KScTe2 (space group R-3m) was studied in r2SCAN, where its calculated VBM–CBM gap equals 1.15 eV.

Within r2SCAN, SnP2S6 (space group R3) is found to have a DOS effective mass of electrons m$_{de}$ of 0.56 m0, a lightest principal electron mass of 0.48 m0, an electron effective mass in the heaviest direction of 0.96 m0, an energy separation to the next conduction band at the CBM of 2.37 eV, a m*$_{DOS}$,h of 5.02 m0 and a smallest principal effective mass of holes of 0.89 m0.